DFT results

- C substituting for one Ti atom at a depth of 0.4 Å in Si/Ti-terminated TiSi(210), axes b < c < a, C relaxes off the site: rev-vdW-DF2 height of C relative to the top atomic plane of the clean surface -1.52 angstrom, off-centre displacement of the carbon atom 1.61 angstrom, C–Si nearest-neighbour distance 1.92 angstrom, C–Ti nearest-neighbour distance 2.08 angstrom, Bader net atomic charge Q(C) -2.01 e, maximum displacement of the host atoms 0.21 angstrom